First-principles data

[r2SCAN meta-GGA] monoclinic CMn₂Sc₂Sn₂ [C2/m]: average net Bader charge per Sc atom = 1.58 e, average net Bader charge per Mn atom = 0.29 e, average net Bader charge per Sn atom = -0.88 e, average net Bader charge per C atom = -1.98 e
[r2SCAN+rVV10] FrK4Br5 [Immm]: average net Bader charge per Fr atom = 0.82 e, average net Bader charge per K atom = 0.85 e, average net Bader charge per Br atom = -0.84 e
[r2SCAN meta-GGA] tetragonal CaP₂Pt₄ [P4₂/mnm]: average net Bader charge per Ca atom = 1.44 e, average net Bader charge per Pt atom = -0.35 e, average net Bader charge per P atom = -0.01 e
[r2SCAN meta-GGA] Sr2ZnAl [Amm2]: average net Bader charge per Sr atom = 1.25 e, average net Bader charge per Zn atom = -1.71 e, average net Bader charge per Al atom = -0.80 e
[r2SCAN meta-GGA] alpha-CaO₈P₂Zn₂: average net Bader charge per Ca atom = 1.69 e, average net Bader charge per Zn atom = 1.40 e, average net Bader charge per P atom = 3.87 e, average net Bader charge per O atom = -1.53 e
[r2SCAN meta-GGA] monoclinic Al₃PdY₃ [C2/m]: average net Bader charge per Y atom = 1.54 e, average net Bader charge per Pd atom = -2.46 e, average net Bader charge per Al atom = -0.72 e
[r2SCAN meta-GGA] orthorhombic Ca₃Si₂Zn₉ [Immm]: average net Bader charge per Ca atom = 1.35 e, average net Bader charge per Zn atom = -0.29 e, average net Bader charge per Si atom = -0.72 e
[r2SCAN meta-GGA] orthorhombic Ga₄LaPd₂ [Pnma]: average net Bader charge per La atom = 1.53 e, average net Bader charge per Pd atom = -0.99 e, average net Bader charge per Ga atom = 0.11 e
[r2SCAN meta-GGA] Zr3Cu6Ga5 [Immm]: average net Bader charge per Zr atom = 1.57 e, average net Bader charge per Cu atom = -0.47 e, average net Bader charge per Ga atom = -0.38 e
[r2SCAN+rVV10] monoclinic MnSbSe₃Tl [P2₁/m]: average net Bader charge per Tl atom = 0.58 e, average net Bader charge per Mn atom = 1.03 e, average net Bader charge per Sb atom = 1.03 e, average net Bader charge per Se atom = -0.88 e
[r2SCAN+rVV10] triclinic C₂₁H₁₄FIO₂S [P1̄]: average net Bader charge per C atom = 0.03 e, average net Bader charge per H atom = 0.07 e, average net Bader charge per O atom = -1.24 e, average net Bader charge per S atom = 1.43 e, average net Bader charge per I atom = 0.08 e, average net Bader charge per F atom = -0.69 e
[r2SCAN meta-GGA] tetragonal B₂C₂Dy [P4/mbm]: average net Bader charge per Dy atom = 1.79 e, average net Bader charge per B atom = 1.73 e, average net Bader charge per C atom = -2.62 e
[r2SCAN meta-GGA] tetragonal BaMg₆Sn₂ [P4/mmm]: average net Bader charge per Ba atom = 1.25 e, average net Bader charge per Mg atom = 0.54 e, average net Bader charge per Sn atom = -2.24 e
[r2SCAN meta-GGA] YNiRhGa2 [P4/nmm]: average net Bader charge per Y atom = 1.79 e, average net Bader charge per Ni atom = -0.82 e, average net Bader charge per Rh atom = -0.93 e, average net Bader charge per Ga atom = -0.02 e
[r2SCAN meta-GGA] cubic H₆OsSr₂ [Fm3̄m]: average net Bader charge per Sr atom = 1.51 e, average net Bader charge per Os atom = -0.01 e, average net Bader charge per H atom = -0.50 e
[r2SCAN meta-GGA] hexagonal BiC₂GaSc₄ [P6̄m2]: average net Bader charge per Sc atom = 1.65 e, average net Bader charge per Ga atom = -1.23 e, average net Bader charge per C atom = -2.24 e, average net Bader charge per Bi atom = -0.89 e
[r2SCAN meta-GGA] tetragonal NiPaRh₂ [P4/mmm]: average net Bader charge per Pa atom = 1.52 e, average net Bader charge per Ni atom = -0.22 e, average net Bader charge per Rh atom = -0.65 e
[r2SCAN meta-GGA] orthorhombic Ga₂GeLaPd [Imm2]: average net Bader charge per La atom = 1.49 e, average net Bader charge per Pd atom = -0.77 e, average net Bader charge per Ga atom = -0.05 e, average net Bader charge per Ge atom = -0.62 e
[r2SCAN meta-GGA] HfNiAs [Pnma]: average net Bader charge per Hf atom = 1.53 e, average net Bader charge per Ni atom = -0.36 e, average net Bader charge per As atom = -1.17 e
[r2SCAN+rVV10] monoclinic C₃H₈N₄O₂S [P2₁/c]: average net Bader charge per C atom = 1.46 e, average net Bader charge per H atom = 0.45 e, average net Bader charge per O atom = -1.29 e, average net Bader charge per N atom = -1.34 e, average net Bader charge per S atom = -0.04 e
[r2SCAN+rVV10] Rb3CeSb2Te6 [C2/m]: average net Bader charge per Rb atom = 0.77 e, average net Bader charge per Ce atom = 1.70 e, average net Bader charge per Sb atom = 0.75 e, average net Bader charge per Te atom = -0.92 e
[r2SCAN+rVV10] trigonal InSb₂Se₃ [P3̄m1]: average net Bader charge per In atom = 1.18 e, average net Bader charge per Sb atom = 0.52 e, average net Bader charge per Se atom = -0.74 e
[r2SCAN meta-GGA] monoclinic GaGe₃Sr₃ [C2/m]: average net Bader charge per Sr atom = 1.31 e, average net Bader charge per Ga atom = -0.23 e, average net Bader charge per Ge atom = -1.24 e
[r2SCAN+rVV10] monoclinic Au₄Bi₃Sn₂ [C2/m]: average net Bader charge per Au atom = -0.69 e, average net Bader charge per Sn atom = 0.69 e, average net Bader charge per Bi atom = 0.46 e
[r2SCAN+rVV10] monoclinic As₂Cs₃S₄ [C2/c]: average net Bader charge per Cs atom = 0.81 e, average net Bader charge per As atom = 0.57 e, average net Bader charge per S atom = -0.90 e
[r2SCAN+rVV10] CsCuUTe4 [P21/m]: average net Bader charge per Cs atom = 0.76 e, average net Bader charge per Cu atom = 0.15 e, average net Bader charge per U atom = 1.73 e, average net Bader charge per Te atom = -0.66 e
[r2SCAN+U] monoclinic Cr₂Li₂O₇Pa [Cm]: average net Bader charge per Li atom = 0.90 e, average net Bader charge per Cr atom = 1.96 e, average net Bader charge per Pa atom = 2.96 e, average net Bader charge per O atom = -1.24 e
[r2SCAN+U+rVV10] orthorhombic Cl₅K₂LiMn [Cmc2₁]: average net Bader charge per K atom = 0.86 e, average net Bader charge per Li atom = 0.91 e, average net Bader charge per Mn atom = 1.42 e, average net Bader charge per Cl atom = -0.81 e
[r2SCAN meta-GGA] cubic AlCoIrNb [F4̄3m]: average net Bader charge per Nb atom = 1.33 e, average net Bader charge per Co atom = -0.41 e, average net Bader charge per Ir atom = -2.79 e, average net Bader charge per Al atom = 1.87 e
[r2SCAN meta-GGA] monoclinic Mg₅Ru [C2/m]: average net Bader charge per Mg atom = 1.11 e, average net Bader charge per Ru atom = -5.56 e
[r2SCAN meta-GGA] cubic Fe₂MnSb [Fm3̄m]: average net Bader charge per Fe atom = -0.06 e, average net Bader charge per Mn atom = 0.46 e, average net Bader charge per Sb atom = -0.34 e
[r2SCAN meta-GGA] tetragonal SnZn₁₁ [I4₁/amd]: average net Bader charge per Zn atom = -0.04 e, average net Bader charge per Sn atom = 0.40 e